amorphous indium gallium zinc oxide with an atomic ratio of In:Ga:Zn = 5:1:6, Zn atom (bonded to 4 O; to 5 O without the defect; 3.68 Å from the defect) at an O vacancy (charge 0; the missing O was bonded to 4 Zn; nearest metals Zn at 1.6 Å, Zn at 1.6 Å, Zn at 1.7 Å, Zn at 2.1 Å and Ga at 3.5 Å) / HSE06 on r2SCAN geometries (remark: such values missed their lab check; a learned potential made the glass) / C_Q (e²qQ/h) of ⁶⁷Zn -18.2 MHz
OH/Si(111) at 1 ML coverage (one OH atop each surface Si), band of the Si-O stretch of OH bonded to Si (4 modes per cell) at the reacting site after the step O-H* + SiMe3(NMe2) → O-SiMe3* + HNMe2, simulation cell of 1.2 nm² / rev-vdW-DF2 (remark: an idealized termination; the product may have lower forms) / mean harmonic wavenumber weighted by IR intensity 782 cm⁻¹
ordered Hf₀.₅Zr₀.₅O₂ (No. 7), substitutional carbon on the oxygen site (C_O), at an O site coordinated by 1 Hf and 2 Zr (mean distance 2.11 Å), magnetic moment 0 μB in charge state 0 and 1 μB in charge state -1, metastable configuration in charge state -1 / r²SCAN (remark: one charge is never the lowest (negative U); a lower electronic state was found; the host also self-traps holes; such energies were too low in their lab check) / Eem for hole capture at q = -1 (vertical, if radiative) 0.93 eV
GaF₃(01-12), fivefold site, reaction Ga* + 3 F* + 3 Hacnac(g) → Ga vacancy + Ga(acnac)3(g) + 3 HF(g) (acnac = 4-iminopent-2-en-2-olate) at a top Ga atom (originally bonded to 5 F), cell area 2.01 nm² / r2SCAN+rVV10 (remark: this method missed its lab check on which materials etch) / total reaction energy per atom removed 3.95 eV
ABC-type thermal ALD of Ni₂Al₃ (A = Ni(PF₃)₄, B = Al(N(CH₃)₂)3, C = H₂) on Ni₂Al₃(10-11) with Al termination, doses: 10 Pa for 2 s then 100 Pa for 10 s then 100 Pa for 10 s, with 5 s purges / a mean-field microkinetic model on RPBE//rev-vdW-DF2 (worse than guessing on published processes) (remark: this model missed its lab check; no growth of Ni2Al3, with solid AlN favoured; that may be false, as this functional puts deposition too far uphill) / net Al loading per cycle at T = 100 °C 0.00 atoms/nm² / net Ni loading per cycle at T = 100 °C 0.00 atoms/nm²
hydroxylated monoclinic-HfO₂(-111) carrying 2.3 terminal and 2.3 bridging OH/nm², after 3.1/nm² substitutions of Cl for OH, one impact of a neutral 50 eV Ar atom, θi = 0°, aimed at a spot 0.1 Å from the highest-lying Hf atom, trajectory line 1.87 Å from O lying at the top and 0.10 Å from Hf lying 1.0 Å below the top, T = 0 K / r2SCAN molecular dynamics (remark: the pseudopotentials make the closest collision's repulsion too high; the total energy wasn't well conserved; one trajectory, not a mean) / peak recoil kinetic energy of any single O atom in the slab 4.03 eV / peak recoil kinetic energy of any single Hf atom in the slab 24.33 eV / peak recoil kinetic energy of any single H atom in the slab 0.38 eV / peak recoil kinetic energy of any single Cl atom in the slab 0.62 eV
wurtzite AlN (P63mc), Ir on Al's site, charge 0, spin 1, about C3v symmetry, nucleus: Al with 4 N at 1.88 to 1.91 Å, 2.96 Å from the atom with the most spin, mean of 3 alike / PBEsol on HSE06 geometries (remark: the isotropic part lacks core polarization) / ²⁷Al isotropic hyperfine coupling constant -2.29 MHz / ²⁷Al anisotropic hyperfine constant b (A∥ = a + 2b) 0.56 MHz
Sc/W co-substituted Pca2₁ Hf₀.₅Zr₀.₅O₂ (Sc on 12.5% of cation sites, W on 6.25% of cation sites), 0 GPa, Hf₁₃Zr₁₃Sc₄W₂O₆₄ quasirandom supercell, single configuration / r²SCAN (remark: not checked against measurements) / unit-cell parameter a 5.268 Å / cell parameter b 5.034 Å / lattice constant c 5.068 Å
amorphous In-Ga oxide (In:Ga = 1:5), O atom (bonded to 3 Ga; 2.95 Å from the defect) at interstitial H (charge +1; as a hydroxyl; nearest metals Ga at 2.4 Å, Ga at 2.5 Å, Ga at 2.6 Å, In at 2.8 Å and Ga at 2.8 Å) / r²SCAN (remark: such values missed their lab check; a learned potential made the glass) / ¹⁷O quadrupolar coupling constant C_Q 5.46 MHz / electric field gradient asymmetry parameter 0.17
monoclinic HfO₂(001) film on an amorphous SiO₂ substrate, O atom (bonded to 4 Hf at 2.08 to 2.20 Å; 2.7 Å from the defect's centre; 5.2 Å into the monoclinic HfO2 from the interface) at an O vacancy (charge -2; 5.9 Å into the monoclinic HfO2 from the interface) in a stack / PBEsol ΔSCF on HSE06 geometries (remark: atoms' shifts narrowly missed their lab check; one small model of the interface) / O 1s core-level shift relative to the same atom in the defect-free structure -0.47 eV / initial-state contribution to the O 1s core-level shift relative to the same atom without the defect -0.32 eV / core-hole screening contribution to the O 1s shift with respect to the same atom in the absence of the defect -0.15 eV
zinc-blende GaAs (F-43m), N on As's site next to O on As's site, charge +1, Cs symmetry, local vibrational mode: the 3rd highest of 6, shared by the defect's N and O / r²SCAN / isotopic shift in harmonic frequency on replacing the defect's ¹⁴N with ¹⁵N -2.6 cm⁻¹ / isotopic shift in harmonic frequency when the defect's ¹⁶O is replaced by ¹⁸O -5.1 cm⁻¹
BH₃* on B-precovered Ir(211), 3.7 B nm⁻², A = 1.09 nm² / rev-vdW-DF2 (remark: this method missed its lab check on clean surfaces; a bond is so stretched that an adsorbate may be little more than its pieces; an adsorbed state may be short-lived) / adsorption energy, with more negative values meaning stronger binding -3.03 eV
α-quartz SiO₂, substitutional tin on the silicon site complexed with a copper interstitial defect (Sn_Si–Cuᵢ), charge +2, spin 1/2, about C1 symmetry, nucleus: O with 2 Si at 1.68 Å and 1 Cu at 1.91 Å, 1.91 Å from the atom with the most spin / HSE / site-projected net spin of p character (PAW sphere) 0.038 electrons
monoclinic ZrO₂ (No. 14), substitutional arsenic on the zirconium site (As_Zr), M_tot = 1 μ_B at q = 0, M_tot = 0 μ_B at q = -1 / r²SCAN (remark: one charge is never the lowest (negative U); the host also self-traps holes; such barriers missed their lab check, and real ones can be far lower) / hole capture barrier from Marcus theory (initial charge state -1) 0.02 eV
TiAl3 (I4/mmm), He trapped at a vacancy of Al, the lowest of the inequivalent Al sites / r2SCAN+rVV10 on rescaled r2SCAN geometries (remark: not checked against measurements) / log₁₀(N_vac/N_host) for a trapped He fraction of 0.5 at T = 100 °C -36.1 / log₁₀(N_vac/N_host) for a trapped He fraction of 0.5 at T = 400 °C -20.4 / log₁₀(N_vac/N_host) for a trapped He fraction of 0.5 at T = 800 °C -13.2
gas-phase protolysis Sc(MeCp)3 + N2H4 → Sc(NH2NH)(MeCp)2 + MeCpH, MeCpH: 1-methylcyclopentadiene / ωB97X-D3(BJ) / interatomic distance R(Sc-N) of the newly created bond in the first product 2.07 Å / MBO of the newly formed Sc–N bond in product 1 1.35 / partial atomic charge (Hirshfeld) on Sc in product 1 0.40 e / H-C distance (new bond, second product) 1.11 Å / Mayer's bond order for the new hydrogen-carbon bond in the second-listed product 0.92
reaction Al(Me-amd)(C2H5)2* → Al(Me-amd)(C2H5)* + C2H5* on Al-terminated NiAl(100), Me-amd: N,N'-dimethylacetamidinate / RPBE//rev-vdW-DF2 (remark: this method puts whole depositions too far uphill; a bond is so stretched that an adsorbate may be little more than its pieces) / energy change of the surface reaction, each species adsorbed on its own -0.86 eV
gas-phase abstraction Ir(CH3NC(CH3)NCH3)(CO)₂ + Cl → Ir(CH₃NC(CH₃)NCH₂)(CO)₂ + HCl, Me-amd: N,N'-dimethylacetamidinate / ωB97X-D3(BJ) / partial atomic charge (Hirshfeld) on Ir in product 1 0.03 e / Cl-H distance (new bond, second product) 1.28 Å / Mayer's bond order for the new chlorine-hydrogen bond in the second-listed product 0.99 / Hirshfeld charge of the chlorine atom in the second product -0.13 e
Al₂O₃ in non-crystalline form, one triplet O2 molecule, at the migration bottleneck of one glass model, centred 1.27 Å from the nearest atom before gas insertion, tightest contact 2.14 Å from guest O to host O / r2SCAN+rVV10 (remark: a learned potential made the glass; bonds of the glass change; the search can miss sites where the gas takes an electron or reacts; for the intact gas, which may also react with the glass; the gas only turns or shifts at the saddle; the gas is partly an ion, which semilocal DFT favours; the barrier is only a lower bound for its path; a lower path may be missing) / jump length across the barrier 0.4 Å / max. net displacement of a matrix atom in the diffusion jump 1.2 Å / activation energy for that single hop out of the shallower well (coarser computational settings) 0.20 eV / migration energy Em for that individual jump from its deeper side, computed with coarser settings 0.40 eV
wurtzite ZnS with Ca on 33.3% of the cation sites, stress-free, one quasi-random Zn32Ca16S48 cell, single domain / r²SCAN (remark: not checked against measurements; uncertain, as one strain is very soft) / piezoelectric charge coefficient (d33) 30.3 pm/V / piezoelectric charge coefficient (d31) -11.8 pm/V / piezoelectric charge coefficient (d15) -14.0 pm/V
W on Ga's site with added H near the interface of amorphous Al2O3 on β-Ga2O3(-201), site 0.3 Å deep in the β-Ga₂O₃ layer from interface 1 / HISS (remark: one site in one model; a metastable level in HSE06; includes a wider rearrangement of the stack; its depth differs with its charge; not checked against measurements) / ε(-1/-2) − E_VBM(β-Ga₂O₃) 4.65 eV
amorphous In-Ga-O with In:Ga = 1:1, O atom (bonded to 2 In and 1 Ga; 3.83 Å from the defect) at an O vacancy (charge +2; the missing O was bonded to 1 In and 2 Ga; nearest metals In at 2.2 Å, Ga at 2.4 Å, Ga at 2.8 Å, In at 2.9 Å and In at 3.4 Å) / LAK on r2SCAN geometries (remark: such values missed their lab check; a learned potential made the glass; includes a lasting rearrangement of the glass) / ¹⁷O quadrupolar coupling constant C_Q 4.49 MHz
reaction Ru(CH2CHCHCH2)(PhEt)* → Ru(cyclo[C(CHCH3)CHCHCHCHCH])(CH2CHCHCH2)* + H* on Ru(0001) precovered with 7.5 CO per nm², 1.59 nm² cell, PhEt: ethylbenzene / harmonic transition-state theory on rev-vdW-DF2 (remark: this method missed its lab check on clean surfaces' barriers; may be too fast, as any rise to the separated fragments isn't counted) / log10 of the unblocked reaction probability per gas-surface encounter at 300 °C (no blocking by the layer) 0.0
Ti₅Si₃ (No. 193), one He atom captured by the Si monovacancy, helium with 2 Ti in its first coordination shell / r2SCAN+rVV10 on rescaled r2SCAN geometries (remark: not checked against measurements) / vacancy trapping energy of interstitial helium neglecting zero-point energy (positive when trapping is favorable) 0.96 eV / He–vacancy binding energy (relative to interstitial He, positive for attraction, with r2SCAN ZPE correction) 0.96 eV